First-principles data

Compound; System; Method; Remark; Result
gaseous GeEtCl3⁻; doublet, anion of: trichloro(ethyl)germane; ωB97X-D3(BJ); -; zero-point vibrational energy 1.873 eV
IrH(PF3)4 adsorbed on Ir(111); -; rev-vdW-DF2; some starts fell apart, so it may be short-lived; "change in zero-point vibrational energy (ZPVE) upon adsorption 0 eV; net QTAIM charge on the adsorbate -0.10 e; ΔΦ (after minus before adsorption) at one adsorbate per 1.61 nm² -0.26 eV; largest harmonic frequency of the adsorbed species 1831 cm^-1"
CH₃C* dissociation to CH₂C* + H* on the Al₃Sc(111) surface exposing both Al and Sc; -; harmonic transition-state theory on r2SCAN+rVV10//rev-vdW-DF2; the same calculation in rev-vdW-DF2 missed its lab check on barriers; "lg(k_fwd/s⁻¹) at 200 °C 7.2; lg(k_fwd/s⁻¹) at 300 °C 8.2; lg(k_fwd/s⁻¹) at 400 °C 9.0; log10(k_rev/s⁻¹) at 300 °C, per site at unit coverages 5.8"
HCOOH* → HCO* + OH* on CO-precovered Ru(0001) (9.8 CO/nm²); A = 1.02 nm²; RPBE//rev-vdW-DF2; not checked against measurements; ΔE_rxn (species adsorbed separately) 0.55 eV
an isolated pair of neutral Zn and Ba atoms; lowest electronic state found, relative to the separate atoms; scalar-relativistic CCSD(T); not checked against measurements; "interaction potential at an internuclear distance of 2.8 Å 0.989 eV; interaction potential at an internuclear distance of 3 Å 0.563 eV; interaction potential at an internuclear distance of 3.25 Å 0.266 eV"
isolated neutral Se–Rb diatomic system; lowest state found, referenced to the free atoms; scalar-relativistic MP2; not checked against measurements; "interaction potential at an internuclear distance of 1.4 Å 34.29 eV; interaction potential at an internuclear distance of 1.5 Å 23.45 eV; interaction potential at an internuclear distance of 1.6 Å 16.23 eV; interaction potential at an internuclear distance of 1.8 Å 7.358 eV; interaction potential at an internuclear distance of 2 Å 2.607 eV; interaction potential at an internuclear distance of 2.2 Å 0.053 eV"
gaseous XeF4; name: xenon tetrafluoride; CCSD(T)//ωB97X-D3(BJ); not checked against measurements; "ionisation energy (vertical) 13.04 eV; adiabatic ionisation potential (AIP) 12.49 eV; vertical electron affinity EA_v 1.34 eV; adiabatic electron affinity 2.99 eV; anion VDE 4.89 eV"
methyl-terminated amorphous SiO₂ with residual OH (2.8 Si-CH₃ and 1.4 OH per nm²), a model of SiOCH; "reaction [C4H9O3P]H* + MoO2Cl2 → [C4H9O3P]MoO2Cl* + HCl at a full inhibitor layer of butylphosphonic acid (bound by BuPO3H2 + OH* → PC4H10O3* + H2O; 0.7 per nm²), surface cell area 1.45 nm², p = 10 Pa"; transition-state theory on r2SCAN+rVV10; "not checked against measurements; from a constrained structure, not a true saddle; one patch of a glass that a learned potential made; the constraint may raise the top; the slab may have a lower form; with estimated vibrations"; "log10 of the site-normalised net rate (s⁻¹) at 250 °C, parallel reactions not considered 1.7; log10 of the site-normalised net rate (s⁻¹) at 400 °C, parallel reactions not considered 1.2; log10 of the site-normalised net rate (s⁻¹) at 550 °C, parallel reactions not considered 1.0"